Calculated properties

[PBE] TaIr3 (Pm-3m, No. 221), using the ZrIr3 cell parameters: average nearest-neighbour interatomic distance = 2.812 Å, average of the 12 shortest interatomic distances from the Ta site = 2.812 Å
[PBE] Cr4MnFeB4 (P4/m, No. 83): magnetic moment per atom = 0.4 μ_B/atom